Calculations on a surface Zn atom (bonded to 3 O, and to N of the adsorbate; 1.1 Å below the adsorbate-free surface's top heavy atom; one of 2 alike) beside intact adsorbed Hf(NMe2)4 on hydroxylated wurtzite ZnO(0001) surface with 5.6 OH per nm² in bridge sites (adsorbed at an areal density of 0.92/nm²) with r2SCAN ΔSCF on r2SCAN+rVV10 geometries (remark: its lab check passed, but had no case like this; the slab has an unscreened polarization field; a bond of the surface opens) yield a final-state term of ΔEB(Zn 2p3/2) relative to the substrate peak of -0.03 eV.